## Cu₂InY₂ (P4/mbm), r2SCAN lattice parameters and atomic positions
DFT-HSE06 results
ballistic conductance per area (across the (001) plane): 0.640 ×10¹⁵ S/m²
ballistic conductance per area (across the (100) plane): 0.444 ×10¹⁵ S/m²
ballistic conductance per area (across the (110) plane): 0.426 ×10¹⁵ S/m²
ballistic conductance per area (across the (101) plane): 0.651 ×10¹⁵ S/m²
ballistic conductance per area (across the (111) plane): 0.635 ×10¹⁵ S/m²

## Li2IrIn (F-43m)
DFT-PBEsol results
remark: not checked against measurements
ballistic conductance per area (across the (001) plane): 0.674 ×10¹⁵ S/m²
ballistic conductance per area (across the (110) plane): 0.652 ×10¹⁵ S/m²
ballistic conductance per area (across the (111) plane): 0.645 ×10¹⁵ S/m²
ballistic conductance per area (mean over all planes): 0.661 ×10¹⁵ S/m²

## CaCu5 (P6/mmm)
DFT-r2SCAN results
remark: not checked against measurements
ballistic conductance per area (across the (0001) plane): 0.926 ×10¹⁵ S/m²
ballistic conductance per area (across the (10-10) plane): 0.642 ×10¹⁵ S/m²
ballistic conductance per area (across the (11-20) plane): 0.662 ×10¹⁵ S/m²
ballistic conductance per area (across the (10-11) plane): 0.869 ×10¹⁵ S/m²
ballistic conductance per area (mean over all planes): 0.775 ×10¹⁵ S/m²

## hexagonal Laves phase Os₂Y, r2SCAN lattice parameters and atomic positions
r2SCAN+SOC results
ballistic conductance per area (across the (0001) plane): 0.681 ×10¹⁵ S/m²
ballistic conductance per area (across the (10-10) plane): 0.465 ×10¹⁵ S/m²
ballistic conductance per area (across the (11-20) plane): 0.469 ×10¹⁵ S/m²
ballistic conductance per area (across the (10-11) plane): 0.563 ×10¹⁵ S/m²

## B₆La₃Ru₈ (Fmmm), crystal structure from r²SCAN, cell edges a, b, c in order of increasing length
r2SCAN+SOC results
ballistic conductance per area (across the (111) plane): 0.524 ×10¹⁵ S/m²

## Ca3Ni4Ga4 (I-43m), r2SCAN structure
DFT-HSE06 results
ballistic conductance per area (across the (001) plane): 0.308 ×10¹⁵ S/m²
ballistic conductance per area (across the (110) plane): 0.328 ×10¹⁵ S/m²
ballistic conductance per area (across the (111) plane): 0.341 ×10¹⁵ S/m²

## bcc Mg, r2SCAN lattice parameters and atomic positions
DFT-r2SCAN results
remark: the lattice has imaginary phonons at 295 K in one or more functionals
ballistic conductance per area (across the (001) plane): 0.801 ×10¹⁵ S/m²
ballistic conductance per area (across the (110) plane): 0.822 ×10¹⁵ S/m²
ballistic conductance per area (across the (111) plane): 0.832 ×10¹⁵ S/m²

## B₃Mo₃Ni (Cmcm), crystal structure from r²SCAN, cell edges a, b, c in order of increasing length
DFT-HSE06 results
ballistic conductance per area (across the (111) plane): 0.486 ×10¹⁵ S/m²

## AlLu₂Ni₂ (Immm), crystal structure from r²SCAN, cell edges a, b, c in order of increasing length
r2SCAN+SOC results
ballistic conductance per area (across the (111) plane): 0.589 ×10¹⁵ S/m²

## B2 RuAl (Pm-3m), r2SCAN structure
DFT-PBEsol results
ballistic conductance per area (across the (001) plane): 1.27 ×10¹⁵ S/m²
ballistic conductance per area (across the (110) plane): 1.37 ×10¹⁵ S/m²
ballistic conductance per area (across the (111) plane): 1.39 ×10¹⁵ S/m²

## CdPb₃Zr₅ (P6₃/mcm), r2SCAN lattice parameters and atomic positions
LAK results
ballistic conductance per area (across the (0001) plane): 0.486 ×10¹⁵ S/m²
ballistic conductance per area (across the (10-10) plane): 0.196 ×10¹⁵ S/m²
ballistic conductance per area (across the (11-20) plane): 0.199 ×10¹⁵ S/m²
ballistic conductance per area (across the (10-11) plane): 0.415 ×10¹⁵ S/m²

## fcc La (Fm-3m), r2SCAN structure
r2SCAN+SOC results
remark: the structure isn't fully relaxed; the lattice has imaginary phonons at 295 K in one or more functionals
ballistic conductance per area (across the (001) plane): 0.920 ×10¹⁵ S/m²
ballistic conductance per area (across the (110) plane): 0.905 ×10¹⁵ S/m²
ballistic conductance per area (across the (111) plane): 0.924 ×10¹⁵ S/m²

## C₂LuNi (Amm2)
TASK results
remark: not checked against measurements; the lattice has imaginary phonons at 295 K in one or more functionals
ballistic conductance per area (across the (001) plane): 0.169 ×10¹⁵ S/m²
ballistic conductance per area (across the (100) plane): 0.585 ×10¹⁵ S/m²
ballistic conductance per area (across the (010) plane): 0.278 ×10¹⁵ S/m²
ballistic conductance per area (across the (110) plane): 0.474 ×10¹⁵ S/m²
ballistic conductance per area (across the (101) plane): 0.513 ×10¹⁵ S/m²
ballistic conductance per area (across the (011) plane): 0.246 ×10¹⁵ S/m²

## Hg₄Pt (Im3̄m), r2SCAN lattice parameters and atomic positions
r2SCAN+SOC results
ballistic conductance per area (across the (001) plane): 0.180 ×10¹⁵ S/m²
ballistic conductance per area (across the (110) plane): 0.181 ×10¹⁵ S/m²
ballistic conductance per area (across the (111) plane): 0.189 ×10¹⁵ S/m²

## CuLi₂Sn (F4̄3m), r2SCAN lattice parameters and atomic positions
LAK results
ballistic conductance per area (across the (001) plane): 0.663 ×10¹⁵ S/m²
ballistic conductance per area (across the (110) plane): 0.666 ×10¹⁵ S/m²
ballistic conductance per area (across the (111) plane): 0.685 ×10¹⁵ S/m²

## NiPSc (Pnma), after r2SCAN structural relaxation, unit cell with b < a < c
DFT-HSE06 results
remark: its Fermi surface is small, so slight doping could change this greatly; this method found a gap on its coarse mesh, which may be false
ballistic conductance per area (across the (111) plane): 0.0193 ×10¹⁵ S/m²

## BiPb₃Pt (P4₂/mnm), r2SCAN lattice parameters and atomic positions
DFT-PBEsol results
remark: without dispersion, so weakly bound layers or chains may lie too far apart
ballistic conductance per area (across the (001) plane): 0.433 ×10¹⁵ S/m²
ballistic conductance per area (across the (100) plane): 0.287 ×10¹⁵ S/m²
ballistic conductance per area (across the (110) plane): 0.284 ×10¹⁵ S/m²
ballistic conductance per area (across the (101) plane): 0.424 ×10¹⁵ S/m²
ballistic conductance per area (across the (111) plane): 0.413 ×10¹⁵ S/m²

## LuCd2 (P6/mmm)
RPBE results
remark: not checked against measurements; the lattice has imaginary phonons at 295 K in one or more functionals
ballistic conductance per area (across the (0001) plane): 0.786 ×10¹⁵ S/m²
ballistic conductance per area (across the (10-10) plane): 0.584 ×10¹⁵ S/m²
ballistic conductance per area (across the (11-20) plane): 0.602 ×10¹⁵ S/m²
ballistic conductance per area (across the (10-11) plane): 0.770 ×10¹⁵ S/m²
ballistic conductance per area (mean over all planes): 0.693 ×10¹⁵ S/m²

## AuNi₂Sn₄ (R3̄m), r2SCAN lattice parameters and atomic positions
r2SCAN+SOC results
ballistic conductance per area (across the (0001) plane): 0.413 ×10¹⁵ S/m²
ballistic conductance per area (across the (10-10) plane): 0.662 ×10¹⁵ S/m²
ballistic conductance per area (across the (11-20) plane): 0.640 ×10¹⁵ S/m²
ballistic conductance per area (across the (10-11) plane): 0.659 ×10¹⁵ S/m²

## YCuAs2 (P4/nmm), r2SCAN structure
DFT-PBEsol results
ballistic conductance per area (across the (001) plane): 0.0913 ×10¹⁵ S/m²
ballistic conductance per area (across the (100) plane): 0.504 ×10¹⁵ S/m²
ballistic conductance per area (across the (110) plane): 0.434 ×10¹⁵ S/m²
ballistic conductance per area (across the (101) plane): 0.471 ×10¹⁵ S/m²
ballistic conductance per area (across the (111) plane): 0.419 ×10¹⁵ S/m²

## Sr3Al2Sn2 (Immm), r2SCAN structure, axes a < b < c
LAK results
ballistic conductance per area (across the (111) plane): 0.199 ×10¹⁵ S/m²

## B₂OsY (Pnma), after r2SCAN structural relaxation, unit cell with b < a < c
LAK results
ballistic conductance per area (across the (111) plane): 0.215 ×10¹⁵ S/m²

## CSn₃Zr₅ (P6₃/mcm), r2SCAN lattice parameters and atomic positions
DFT-PBEsol results
ballistic conductance per area (across the (0001) plane): 0.507 ×10¹⁵ S/m²
ballistic conductance per area (across the (10-10) plane): 0.262 ×10¹⁵ S/m²
ballistic conductance per area (across the (11-20) plane): 0.266 ×10¹⁵ S/m²
ballistic conductance per area (across the (10-11) plane): 0.442 ×10¹⁵ S/m²

## rock-salt BiSc, r2SCAN lattice parameters and atomic positions
LAK results
remark: without dispersion, so weakly bound layers or chains may lie too far apart
ballistic conductance per area (across the (001) plane): 0.149 ×10¹⁵ S/m²
ballistic conductance per area (across the (110) plane): 0.153 ×10¹⁵ S/m²
ballistic conductance per area (across the (111) plane): 0.156 ×10¹⁵ S/m²